DFT results

formula, space group, method, "ε″ (interband, 3 eV)", "ε″ (interband, 5 eV)"
BaLaPt₂As₂, "P-3m1, trigonal", DFT (r2SCAN), 8.5, 6.1